According to DFT-r2SCAN, Co3NiSi8 [C2/m] (+0.5% uniaxial strain along [010]) has a volume per atom of 13 Å³/atom.